compound  space group  case  method  remark  result  experiment
TaC  -  (110) film, about 8 Å thick, with Nb for the outermost Ta  optB88-vdW  -  electron work function 4.34 eV  -
NbW$_2$MoSi$_8$  #10  $\mathrm{Vac_{W}}$ (q = 0) center (site 1 of 2), supercell of 24 atoms  DFT (PBEsol)  -  near-Fermi-level density of states (DOS, window half-width ≈ 0.4 eV) 0.251 states/eV per atom  -
TiO$_2$ (titanium(IV) oxide)  #180  (11$\bar{2}$0) face, 9.5 Å thick film  r2SCAN+D3(BJ)-ATM  -  valence band maximum below the vacuum level 7.56 eV  TiO2 (phase not stated): ionisation energy 7.3 eV
SiGeO$_4$  #186  -  SevenNet-l3i5 (machine-learned potential)  doubtful: the cell and its end members may not have kept one structure  mixing enthalpy with respect to P63/mmc SiO$_2$ and P63/mmc GeO$_2$ 1.649 meV atom⁻¹  -
BaHfO2  R3m  -  SevenNet-0 (machine-learned potential)  -  average volume per atom 20.5 Å³ per atom  -
beta-trisilicon tetranitride  -  $\mathrm{O_{N}}$ center (site 1 of 2), 1 of 16 replaced  DFT (PBEsol)  -  a 7.648 Å; cell parameter along the c axis 2.923 Å; mean dopant–neighbour distance over the 3 closest atoms 1.812 Å; lattice volume change on a per-atom basis 0.961 %  -
PbCdTe2  R-3m  Al substituting for Pb, 25% Al  optB86b-vdW  -  near-Fermi-level density of states (DOS, window half-width ≈ 0.4 eV) 0.191 states/eV per atom  -
CoCu$_5$(001) surface  #10  6.2 Å thick film  r2SCAN meta-GGA  -  near-Fermi-level density of states (DOS, window half-width ≈ 0.2 eV) 0.490 states/eV per atom; DOS spin polarization near E$_F$ -20.23 %; maximum spin magnetic moment on a single atom 1.789 μ_B  -